DFT results

1. cubic spinel zinc gallium oxide: r2SCAN meta-GGA magnetic moment 0.00 μB per atom